DFT results

Crystal & Case & Functional & Remark & Result \\
\hline
low-density amorphous InGaZnO4 (5.24 g/cm³) & O atom (bonded to 2 In and 1 Zn; 3.45 Å from the defect) at an O vacancy holding one H (charge -1; as H on metal; the missing O was bonded to 1 In, 1 Ga and 1 Zn; nearest metals In at 1.5 Å, Ga at 1.7 Å, Zn at 1.9 Å, Zn at 3.4 Å and Zn at 3.4 Å) & r²SCAN & such values missed their lab check; a learned potential made the glass; metals trap two of the electrons, and in HSE06 such forms are almost never as stable as charge +1; the sign means little, as η is near 1 & ¹⁷O quadrupole coupling constant (C_Q) 5.27 MHz; EFG asymmetry parameter η 0.93 \\
amorphous In-Ga-Zn oxide (In:Ga:Zn = 5:1:6) & O atom (bonded to 1 In and 3 Zn; 2.78 Å from the defect) at an O vacancy holding two H (charge 0; as two H on metals; the missing O was bonded to 3 In; nearest metals In at 2.0 Å, In at 2.4 Å, In at 2.5 Å, In at 2.6 Å and In at 3.1 Å) & HSE06 on r²SCAN geometries & such values missed their lab check; a learned potential made the glass; includes a lasting rearrangement of the glass & ¹⁷O quadrupole coupling constant (C_Q) -1.97 MHz \\
amorphous indium gallium zinc oxide with an atomic ratio of In:Ga:Zn = 2:1:2 & O atom (bonded to 1 In and 2 Ga; 2.79 Å from the defect) at interstitial H (charge -1; as a hydroxyl; nearest metals Zn at 2.5 Å, In at 2.6 Å, Ga at 2.6 Å, Zn at 2.6 Å and Zn at 2.7 Å) & LAK on r²SCAN geometries & such values missed their lab check; a learned potential made the glass; it may ionize in a larger cell; metals trap two of the electrons, and in HSE06 such forms are almost never as stable as charge +1 & ¹⁷O quadrupole coupling constant (C_Q) 5.07 MHz \\
amorphous indium gallium zinc oxide with an atomic ratio of In:Ga:Zn = 2:3:1 & O atom (bonded to 1 In and 2 Ga; 2.71 Å from the defect) at an O vacancy holding one H (charge -1; as H on metal; the missing O was bonded to 1 In and 2 Ga; nearest metals Ga at 1.8 Å, Ga at 1.8 Å, In at 2.1 Å, Ga at 3.6 Å and Ga at 3.6 Å) & r²SCAN & such values missed their lab check; a learned potential made the glass; it may ionize in a larger cell; metals trap two of the electrons, and in HSE06 such forms are almost never as stable as charge +1 & ¹⁷O quadrupole coupling constant (C_Q) 5.82 MHz; EFG asymmetry parameter η 0.15 \\
am-Ga2O3 & O atom (bonded to 3 Ga; 2.44 Å from the defect) at interstitial H (charge -1; as a hydroxyl; nearest metals Ga at 2.5 Å, Ga at 2.6 Å, Ga at 2.6 Å, Ga at 2.7 Å and Ga at 3.0 Å) & HSE06 on r²SCAN geometries & such values missed their lab check; a learned potential made the glass; metals trap two of the electrons, and in HSE06 such forms are almost never as stable as charge +1 & ¹⁷O quadrupole coupling constant (C_Q) 4.85 MHz \\